Simulation summary

At the PBEsol on HSE06 geometries level, the Ti_Si–V_N center in beta-trisilicon tetranitride (space group P63/m, No. 176) (charge -3, spin 1, on the N site with 3 Si at a mean 1.74 Å, about Cs symmetry, nucleus: Si with 3 N at 1.79 to 1.84 Å and 1 Ti at 2.48 Å, 2.48 Å from the atom with the most spin, mean of 2 alike) (remark: the ground state is unsure) shows a net spin on the atom (in its Voronoi cell) of 0.118 electrons.
According to RPBE//r²SCAN+rVV10, the reaction CCTBA → CO* + C11H10Co2O5* (dissociative adsorption) on bare α-Al2O3(0001) (1.37 nm² cell) (remark: r2SCAN+rVV10 missed its lab check on barriers; a lower path may exist; a more strongly bound state lies off this path) has an activation barrier (from the adsorbed state) of 2.21 eV and an overall barrier (largest rise from any state to a later one) of 2.52 eV.
At the LAK on r²SCAN geometries level, a Zn atom (bonded to 4 O at 1.89 to 2.05 Å) (the higher in coupling of 2 such) in a-GaZnO (Ga:Zn = 1:2) (undefected host, quenched structure no. 1) (remark: such values missed their lab check; a learned potential made the glass; the sign means little, as η is near 1) shows a quadrupole coupling C_Q of ⁶⁷Zn of 27.0 MHz.
According to CCSD(T)//ωB97X-D3(BJ), gaseous Cp (name: cyclopentadienyl radical) (remark: not checked against measurements) has a vertical ionization energy of 8.53 eV, a vertical electron affinity of 1.63 eV and an anion vertical detachment energy of 2.00 eV.